Formula, Space group, System, Theory, K–N nearest-neighbour bond length for charge +3 [angstrom], "Δr(K) from the lattice site, q = +3 [angstrom]", K–N nearest-neighbour bond length for charge +1 [angstrom], "Δr(K) from the lattice site, q = +1 [angstrom]", K–N nearest-neighbour bond length for charge 0 [angstrom], "Δr(K) from the lattice site, q = 0 [angstrom]"
Si₂CN₄, Aea2, K at the Si position, DD-RSH-CAM, 2.68, 3.81, 2.73, 3.05, 2.58, 1.62